HSE06 on r2SCAN+rVV10 geometries gives m-HfO$_2$ (space group P21/c) with substitutional La at 12.5% and Si at 6.25% of cation sites plus charge-compensating vacancies at 3.12% of O sites (fully relaxed Hf$_{26}$La$_4$Si$_2$O$_{62}$ supercell, one special quasi-random structure) (remark: not checked against measurements; a more distorted form of the stress-free monoclinic phase is lower) a calculated band gap E$_g$ (counting any defect levels) of 5.5 eV.